At the r²SCAN level, an O atom (bonded to 2 In and 2 Zn at 1.91 to 2.34 Å) in amorphous InGaZnO4 (cooled at 270 K/ps) (defect-free, quenched sample 5) (remark: such values missed their lab check; a learned potential made the glass) shows a ¹⁷O quadrupole coupling constant (C_Q) of 3.73 MHz and an asymmetry η_Q of the quadrupole coupling tensor of 0.11. At the LAK on r2SCAN geometries level, an O atom (bonded to 2 In and 1 Ga; to 3 In and 1 Ga without the defect; 3.06 Å from the defect) at an O vacancy holding one H (charge -1; as H on metal; the missing O was bonded to 2 In and 1 Ga; nearest metals In at 1.4 Å, In at 1.9 Å, Ga at 2.2 Å, In at 3.4 Å and In at 3.4 Å) in amorphous In-Ga-O with In:Ga = 2:1 (remark: such values missed their lab check; a learned potential made the glass; metals trap two of the electrons, and in HSE06 such forms are almost never as stable as charge +1; the sign means little, as η is near 1) shows a ¹⁷O quadrupole coupling constant (C_Q) of 4.40 MHz.